Computed values

Formula	Space group	Theory	Vibrational free energy F_vib at T = 50 K [meV/atom]	Vibrational free energy F_vib at T = 100 K [meV/atom]	Vibrational free energy F_vib at T = 200 K [meV/atom]	Vibrational free energy F_vib at T = 298 K [meV/atom]	Vibrational free energy F_vib at T = 600 K [meV/atom]	Vibrational free energy F_vib at T = 1000 K [meV/atom]
Zr5Pb3O (zirconium lead oxide)	P6_3/mcm	r2SCAN meta-GGA	27	22	0.0	-33	-178	-430